Calculated properties

We ran r²SCAN on HfZr<sub>14</sub>Ti intermetallic [Amm2, #38] and found that its mean Bader effective charge Q<sub>B</sub> of Hf is -0.10 e, its mean Bader effective charge Q<sub>B</sub> of Zr is 0.03 e and its mean Bader effective charge Q<sub>B</sub> of Ti is -0.39 e.